{"formula": "BiTi₂Zr₂Sb", "sg": "I4mm, No. 107", "xc": "HSE06 hybrid DFT", "formation energy [eV/atom]": -0.58}
{"formula": "Cu₂CaO₃", "sg": "Pmmn, No. 59", "case": "-0.5% isotropic strain within the (001) plane", "xc": "MGGAC", "density of states within about 0.4 eV of the Fermi level [states/eV per atom]": 0.279}
{"formula": "Bi₃Mg₄K", "sg": "R3̄m, No. 166", "xc": "MACE-MPA-0 (machine-learned potential)", "remark": "without LO-TO splitting", "highest zone-center phonon [cm-1]": 245}
{"formula": "Ni₄Pd₃Pt", "sg": "I4/mmm, No. 139", "xc": "r2SCAN meta-GGA", "remark": "without LO-TO splitting", "highest zone-center phonon [cm-1]": 245}
{"formula": "InPd₄Au", "sg": "Cmmm, No. 65", "xc": "PET-OMat-S (machine-learned potential)", "remark": "without LO-TO splitting", "highest zone-center phonon [cm-1]": 180}
{"formula": "rock-salt SiC", "sg": "Fm-3m", "xc": "MS-B86bl", "formation energy [eV/atom]": 0.48, "experiment": "SiC (phase not stated): formation enthalpy -65.3 kJ/mol (298 K)"}
{"formula": "Zr₆Ge₂N", "sg": "P3̄1m, No. 162", "case": "-1% isotropic strain within the (112̄0) plane", "xc": "HSE06 hybrid DFT", "calculated band gap [eV]": 0.00}
{"formula": "SrH₄O₂Br₂", "sg": "C2/m, No. 12", "xc": "SG4", "remark": "without LO-TO splitting", "highest zone-center phonon [cm-1]": 3480}